## ZnC (P6_3/mmc), substitutional Ga on the Zn site (Ga_Zn), 25% Ga
r2SCAN results
mean density of states in a window of roughly ±0.4 eV centred on E_F: 0.149 states/eV per atom

## SrSn2Se3 (P-3m1), (10-10) facet, 3.7 Å film
HSE06 results
calculated minimum direct band gap: 1.077 eV

## SrLa2O4 (Fd-3m), substitutional Ba on the La site (Ba_La), 1 in 8
vdW-DF2 results
remark: doubtful: it includes the strain energy of another functional's geometry
energy of substitution: 3.96 eV

## Tl2HgSe2 (Pbam), (0 1 0) facet, 5.7 Å film
r2SCAN results
surface energy σ: 0.26 J/m^2

## ReW2Ni12 (I4/m)
HISS+SOC results
mean density of states in a window of roughly ±0.4 eV centred on E_F: 0.476 states/eV per atom

## In2BP3 (I-4m2)
MACE-MPA-0 (machine-learned potential) results
V/N: 20.9 A^3/atom

## PbSn2Se2Te (P3m1), (11-20) facet, 4.3 Å film
rev-vdW-DF2 results
remark: doubtful: it includes the strain energy of another functional's geometry
surface energy σ: 0.33 J/m^2

## WCr2 (I4/mmm), (0 0 1) facet, 17.6 Å film
PBEsol results
mean density of states in a window of roughly ±0.2 eV centred on E_F: 0.783 states/eV per atom
spin polarisation near the Fermi level: 6.39 %
maximum spin magnetic moment on a single atom: 2.080 Bohr magnetons

## CaB2S4 (Cc), neutral B vacancy (3-fold site), 42-atom cell
r²SCAN+D4 results
cell spin magnetic moment: 1 Bohr magnetons

## BiSbSe3 (Pmn2_1), substitutional Ti on the Bi site (Ti_Bi) (5-fold site), 1 in 8
r²SCAN+D3(BJ) results
unit-cell edge length a: 4.060 Å
b: 12.06 Å
lattice constant c: 11.49 Å
average distance from the impurity site to the 5 nearest atoms: 2.551 Å
change in average atomic volume: 0.001 %

## Rb2CdNiF6 (Fm-3m), Cu substituting for Ni, 1 in 4
TM results
remark: not the ground state; doubtful: the run may have ended in a false, metastable or unconverged electronic or spin state
calculated max. energy gap near E_F: 1.626 eV
calculated ε(lowest unoccupied) − ε(highest occupied): 0.000 eV

## ScPt2Ag (I4/mmm)
LDA results
mean density of states in a window of roughly ±0.4 eV centred on E_F: 0.360 states/eV per atom

## Mg5Zn (P-6m2), (11-20) facet, 9.4 Å film
HSE06 results
work function: 3.49 eV

## TiCoAl2 (P4/mmm), neutral Co antisite on the Ti site (Co_Ti), 32-atom cell, from the pure elements
HSE06 results
remark: doubtful: it includes the strain energy of another functional's geometry
defect formation energy: -1.80 eV

## TaTi2C2Si (P-3m1), neutral Ti antisite on the Si site (Ti_Si), 48-atom cell, from the pure elements
PBEsol results
defect formation energy: 1.71 eV

## La2WN4 (Fddd), (0 0 1) facet, 9.8 Å film
BEEF-vdW results
valence band maximum below the vacuum level: 5.20 eV

## ordered Cd0.8Zn0.2S0.8Te0.2 (I-4m2), substitutional Se on the S site (Se_S) (next to 4 Cd), 1 in 12
HSE06 results
remark: doubtful: it includes the strain energy of another functional's geometry
energy of substitution: 0.04 eV

## LaZn3N3 (P6_3/mmc), neutral La vacancy defect (Vac_La), 42-atom cell
TASK results
remark: doubtful: the moment doesn't fit the electron count, so bands are partly filled on this k-mesh
cell spin magnetic moment: 2.5 Bohr magnetons
maximum spin magnetic moment on a single atom: 0.220 Bohr magnetons

## SrHN (Cmcm)
TM results
ΔH_f: -0.73 eV per atom

## NbVCo2 (P4/mmm)
HSE06 results
calculated VBM–CBM gap: 0.00 eV

## MgWO4 (C2/c), sheet, 1 layer
vdW-DF-cx results
CBM depth below vacuum: 4.09 eV

## Sc8GaB18 (C2/c), middle pair
r2SCAN results
d_min(Ga–Ga): 4.740 Å

## ordered Hf0.5Ti0.5Ni4 (P4/m)
LDA results
ΔH_f: -0.35 eV per atom

## HfZrCu3 (Cmcm), (0 1 0) facet, 12.6 Å film
optB88-vdW results
calculated VBM–CBM gap: 0.00 eV

## Tl3SeF (P2_1/m), (0 1 0) facet, 4.2 Å film
AM05 results
remark: doubtful: it includes the strain energy of another functional's geometry
surface energy σ: 0.08 J/m^2

## Cd7S2Se3Te2 (Cm), substitutional Sb on the Te site (Sb_Te) (site 2 of 2), 1 in 6
AM05 results
calculated ε(lowest unoccupied) − ε(highest occupied): 0.000 eV

## B2 VRu (Pm-3m)
optB88-vdW results
mean density of states in a window of roughly ±0.4 eV centred on E_F: 1.728 states/eV per atom

## A15 V3Au, substitutional Ta on the Au site (Ta_Au), 1 in 8
LDA results
mean density of states in a window of roughly ±0.4 eV centred on E_F: 1.335 states/eV per atom

## Zr2Ni3 (Cmce)
PET-OMat-S (machine-learned potential) results
ΔH_f: -0.40 eV per atom

## MnPd2O6 (P-31m)
r²SCAN+rVV10 results
V/N: 10.9 A^3/atom

## BaAlSiF (P4/nmm), (101) surface, 11.5 Å film
HSE12+SOC results
calculated minimum direct band gap: 0.417 eV

## ScTiNi (Pnma), (0 0 1) facet, 14.7 Å film
HISS results
calculated VBM–CBM gap: 0.00 eV